Compound & Symmetry & Case & Theory & Result \\
\hline
AgAs3 & I-42d, #122 & (211) slab & r2SCAN+rVV10 & surface formation energy 0.5 J/m² \\
BaMo2O4 & Fd-3m & - & r2SCAN+U & formation energy -2.2 eV per atom \\
Y2PtSe5 & P-3m1, #164 & - & r2SCAN+rVV10 & atomic volume 28 Å³ per atom \\
Hg3CdO4 & R-3m, #166 & (11-20) slab & r2SCAN+rVV10 & surface formation energy 0.6 J/m² \\